Computed values

Crystal; Case; Method; Length of the Si–Sb bond to the leaving group [Å]; Magnitude of the imaginary frequency ν‡ [cm⁻¹]
the third transition state in the aqueous cleavage of the Si-Sb bond of SiF3-SbH2 (a cluster model of antimony-doped silicon) by F⁻; "3 further explicit waters, etchant at 1 mol/L, associative path; at this point: Si-Sb breaks"; B3LYP-D4/C-PCM; 3.640; 51